Simulation summary

When intermediate 2 of the aqueous GaCl2(H2O)-AsH2 + HF reaction (Ga-As bond breaking, cluster model of GaAs) (3 further explicit waters, etchant at 1 mol/L, a path on which the metal first binds the new group; at this point: with the bond whole and a new group other than water on the metal) is calculated with ωB97M-V/SMD//B3LYP-D4, the Ga-As Wiberg bond order (bond to the leaving group) is 0.53, the IAO net charge q(Ga) of the central atom is 0.93 e, the leaving As atom charge (IAO) is 0.34 e and the WBI of the newly formed Ga–F bond is 0.48.

We ran ωB97M-V/SMD//B3LYP-D4 on the second TS in the aqueous Ga-As bond-breaking reaction between HBr and the Ga(OH)2(H2O)-AsH2 cluster model of GaAs (3 further explicit waters, etchant at 1 mol/L, its parts already together, a path on which the metal first binds the new group; at this point: H transfer) and found that its Ga-As Wiberg bond order (bond to the leaving group) is 0.80, its IAO net charge q(Ga) of the central atom is 0.93 e and its leaving As atom charge (IAO) is 0.14 e.

We ran ωB97M-V/SMD//B3LYP-D4 on the first transition state in the aqueous cleavage of the Ga-As bond of Ga(OH)2(H2O)-AsH2 (a cluster model of GaAs) by OH⁻ (no further explicit waters, etchant at 1 mol/L, hydrolysis; at this point: Ga-O forms and Ga-As breaks) and found that its Ga-As Wiberg bond order (bond to the leaving group) is 0.26, its IAO net charge q(Ga) of the central atom is 1.27 e, its leaving As atom charge (IAO) is -0.60 e and its Wiberg bond order of the Ga–O bond being formed is 0.34.

When the 2nd intermediate in Ga-As cleavage with HF2⁻(aq) as the etching species and the Ga(OH)2(H2O)-AsH2 cluster standing in for GaAs (3 further explicit waters, etchant at 1 mol/L, a path on which the metal first binds the new group; at this point: with the bond whole and a new group other than water on the metal) is calculated with ωB97M-V/SMD//B3LYP-D4, the Ga-As Wiberg bond order (bond to the leaving group) is 0.68, the IAO net charge q(Ga) of the central atom is 1.22 e, the leaving As atom charge (IAO) is 0.40 e and the WBI of the newly formed Ga–F bond is 0.56.

When the first transition state in the aqueous cleavage of the Ga-As bond of GaCl2(H2O)-AsH2 (a cluster model of GaAs) by HBr (3 further explicit waters, etchant at 1 mol/L, its parts already together, a path on which the metal first binds the new group; at this point: H transfer) is calculated with ωB97M-V/SMD//B3LYP-D4, the Ga-As Wiberg bond order (bond to the leaving group) is 0.84, the IAO net charge q(Ga) of the central atom is 0.83 e and the leaving As atom charge (IAO) is 0.16 e.

When the second transition state in the aqueous cleavage of the Ga-As bond of Ga(OH)2(H2O)-AsH2 (a cluster model of GaAs) by H3PO4 (1 further explicit water, etchant at 1 mol/L, a path on which the metal first binds the new group; at this point: 2 H transfers) is calculated with ωB97M-V/SMD//B3LYP-D4, the Ga-As Wiberg bond order (bond to the leaving group) is 0.80, the IAO net charge q(Ga) of the central atom is 1.14 e and the leaving As atom charge (IAO) is 0.11 e.

When the intermediate in the aqueous oxidation of the Ga-As bond of Ga(OH)2(H2O)-AsH2 (a cluster model of GaAs) by H2O2 (no further explicit waters, etchant at 1 mol/L, multistep oxidation; at this point: with the bond whole and a new group other than water on the metal) is calculated with ωB97M-V/SMD//B3LYP-D4, the Ga-As Wiberg bond order (bond to the leaving group) is 0.98, the IAO net charge q(Ga) of the central atom is 1.05 e and the leaving As atom charge (IAO) is -0.11 e.

We ran ωB97M-V/SMD//B3LYP-D4 on the second transition state in the aqueous oxidation of the Ga-As bond of Ga(OH)2(H2O)-AsH2 (a cluster model of GaAs) by H2O2 (2 further explicit waters, etchant at 1 mol/L, multistep oxidation; at this point: Ga-O forms and Ga-As breaks) and found that its Ga-As Wiberg bond order (bond to the leaving group) is 0.60, its IAO net charge q(Ga) of the central atom is 1.17 e, its leaving As atom charge (IAO) is 0.83 e and its Wiberg bond order of the Ga–O bond being formed is 0.11.